[r2SCAN+D3(BJ)] moschelite (HgI) [I4/mmm], at 2 GPa: lattice constant a = 4.721 Å, lattice constant c = 11.73 Å, density = 8.325 g/cm³, mean distance to the nearest neighbour = 2.702 Å, shortest distance from Hg to its first shell of neighbours = 2.617 Å, longest distance from Hg to its first shell of neighbours = 2.787 Å; vs experimental value: HgI (D3_1 type, I4/mmm) at ambient pressure: a = 4.933, c = 11.633 Å; HgI (tetragonal, I4/mmm) at ambient pressure: density 7.7 g/cm³